DFT results

BiZn2Sr2SbF2 [P4mm], on the lattice of Ba2Zn2BiSbF2 by DFT (r2SCAN) => lowest optical phonon at the zone centre (negative if imaginary) 29.30 cm⁻¹
AlNi4Co2Ge5 [I4/mmm] by PET-OMat-S (machine-learned potential) => lowest optical phonon at the zone centre (negative if imaginary) 45.37 cm⁻¹
InNaRb2F6 [I4/m], +3.6% biaxial strain in the (110) plane by DFT (r2SCAN) => lowest optical phonon at the zone centre (negative if imaginary) 18.73 cm⁻¹, mean electronic relative permittivity 2.050, long-wavelength refractive index (mean over directions) 1.432
Ba3S2Te [P-3m1] by DFT-PBEsol => lowest optical phonon at the zone centre (negative if imaginary) 60.00 cm⁻¹, mean electronic relative permittivity 5.602, long-wavelength refractive index (mean over directions) 2.367
ordered Cd0.4Hg0.4Zn0.2Te [R3m] by DFT (r2SCAN) => lowest optical phonon at the zone centre (negative if imaginary) 17.22 cm⁻¹
ZnSn3O4 [Amm2] by r2SCAN+rVV10 => lowest optical phonon at the zone centre (negative if imaginary) 77.02 cm⁻¹
VZn3 [Fm-3m] by SevenNet-0 (machine-learned potential) => lowest optical phonon at the zone centre (negative if imaginary) 112.3 cm⁻¹
TiSn3S3Se5 [P3m1], -0.8% uniaxial strain along [1-100] by PET-MAD-S 1.6+D3(BJ) (machine-learned potential) => lowest optical phonon at the zone centre (negative if imaginary) 16.54 cm⁻¹
ScYO2S [P4mm] by PET-OMat-S (machine-learned potential) => lowest optical phonon at the zone centre (negative if imaginary) 127.4 cm⁻¹, mean lattice thermal conductivity at 300 K 9.499 W/(m K), lattice thermal conductivity across the c axis at 300 K 11.06 W/(m K), lattice thermal conductivity along the c axis at 300 K 6.369 W/(m K), mean lattice thermal conductivity at 300 K with a single isotope of each element 9.516 W/(m K)
Al5Ag3 [Pmm2] by EAM (force field) => lowest optical phonon at the zone centre (negative if imaginary) 75.96 cm⁻¹
ordered CdS0.25Se0.75 [Pmn21] by hybrid DFT (HSE06) => lowest optical phonon at the zone centre (negative if imaginary) 37.48 cm⁻¹
Pt2RhSc [P4/mmm] by optB88-vdW => lowest optical phonon at the zone centre (negative if imaginary) 112.7 cm⁻¹
SrMgPO4F [C2/c] by DFT-PBEsol => lowest optical phonon at the zone centre (negative if imaginary) 46.27 cm⁻¹, mean electronic relative permittivity 2.773, long-wavelength refractive index (mean over directions) 1.665
Li3H3I2ClBr3 [Cm], +1% biaxial strain in the (001) plane, other dimensions held by DFT-PBEsol => lowest optical phonon at the zone centre (negative if imaginary) 26.64 cm⁻¹, mean electronic relative permittivity 3.186, long-wavelength refractive index (mean over directions) 1.785
B3PAsSb [P3m1], -1.5% biaxial strain in the (0001) plane by DFT-PBEsol => lowest optical phonon at the zone centre (negative if imaginary) 102.1 cm⁻¹, mean lattice thermal conductivity at 300 K 222.4 W/(m K), lattice thermal conductivity across the c axis at 300 K 275.7 W/(m K), lattice thermal conductivity along the c axis at 300 K 115.7 W/(m K), mean lattice thermal conductivity at 300 K with a single isotope of each element 262.6 W/(m K)
Fr2AsCl5 [I4mm] by DFT-PBEsol => lowest optical phonon at the zone centre (negative if imaginary) 29.01 cm⁻¹, mean electronic relative permittivity 3.002, long-wavelength refractive index (mean over directions) 1.733, birefringence (extraordinary less ordinary index) -0.124
PtAsO2F6 [Cmmm] by HSE06+D3(BJ) => lowest optical phonon at the zone centre (negative if imaginary) -503.7 cm⁻¹
Mg3BeS2Te2 [R3m] by PET-OMat-S (machine-learned potential) => lowest optical phonon at the zone centre (negative if imaginary) 32.14 cm⁻¹
HfCs2Br6 [P-3m1] by DFT-PBEsol => lowest optical phonon at the zone centre (negative if imaginary) 33.64 cm⁻¹, mean electronic relative permittivity 3.602, long-wavelength refractive index (mean over directions) 1.898, birefringence (extraordinary less ordinary index) -0.035
In2SrP2 [R-3m] by PBEsol+D3(BJ) => lowest optical phonon at the zone centre (negative if imaginary) 61.56 cm⁻¹
ZnHf5 [P-62m] by DFT-PBEsol => lowest optical phonon at the zone centre (negative if imaginary) 68.85 cm⁻¹
ordered HgS0.8Te0.2 [R3m] by DFT-PBEsol => lowest optical phonon at the zone centre (negative if imaginary) 13.66 cm⁻¹
AuRb4Br3 [Cmmm] by DFT (r2SCAN) => lowest optical phonon at the zone centre (negative if imaginary) 27.03 cm⁻¹, mean electronic relative permittivity 2.670, long-wavelength refractive index (mean over directions) 1.634
LaOBr [P4/nmm] by DFT-PBEsol => lowest optical phonon at the zone centre (negative if imaginary) 92.29 cm⁻¹
SnAg2BaTe4 [I222] by SevenNet-0 (machine-learned potential) => lowest optical phonon at the zone centre (negative if imaginary) 21.43 cm⁻¹
TiCu2Sb [P4/mmm] by PET-OMAD-S (machine-learned potential) => lowest optical phonon at the zone centre (negative if imaginary) 85.79 cm⁻¹
CdO [I4/m] by PET-OMAD-S (machine-learned potential) => lowest optical phonon at the zone centre (negative if imaginary) 34.67 cm⁻¹
ordered Cd0.25Zn0.75Se0.75Te0.25 [Pmm2], -1.2% uniaxial strain along [010] by DFT (r2SCAN) => lowest optical phonon at the zone centre (negative if imaginary) 44.84 cm⁻¹
ordered In0.5Ga0.5As0.25Sb0.75 [Pmm2], -1% biaxial strain in the (100) plane by DFT (r2SCAN) => lowest optical phonon at the zone centre (negative if imaginary) 40.51 cm⁻¹
Zr2RuIn [P4/mmm] by DFT (r2SCAN) => lowest optical phonon at the zone centre (negative if imaginary) 75.97 cm⁻¹
Ni3Ge [P63/mmc], +2.4% uniaxial strain along [1-100], other dimensions held by DFT (r2SCAN) => lowest optical phonon at the zone centre (negative if imaginary) 25.37 cm⁻¹
CoInO4 [P21/c] by SevenNet-l3i5 (machine-learned potential) => lowest optical phonon at the zone centre (negative if imaginary) 68.06 cm⁻¹